Computed values

Experimentally, Ni (Fm-3m) has a shear modulus of 78 GPa (fcc), a Young's modulus of 200 GPa (fcc, 298 K) and a C11 of 261 GPa. PBEsol predicts that fcc Ni has a density of states within about 0.2 eV of the Fermi energy of 1.634 states/eV per atom, an average Fermi velocity of 2.912 10⁵ m/s, a spin polarisation near the Fermi level of -79.17 %, a modulus of rigidity (Hill average) of 110.5 GPa, an isotropic Young's modulus in the Voigt–Reuss–Hill (VRH) scheme of 285.8 GPa and an elastic stiffness coefficient c11 of 322.6 GPa.
PBEsol predicts that monoclinic intermetallic Ni₅Au₂ in #12 (-3% (001) biaxial strain) has a density of states within about 0.2 eV of the Fermi energy of 1.663 states/eV per atom, a spin polarisation near the Fermi level of -76.84 % and a max. atomic spin moment ms of 0.554 μ_B.